Simulation summary

C₃H₆N₆O₅ (No. 14), under an applied pressure of 1.5 GPa; DD-r2SCANH; calculated band gap 4.69 eV
SnPTe3 (P21/m), on the lattice of SnAsTe3; TPSS; calculated band gap 0.00 eV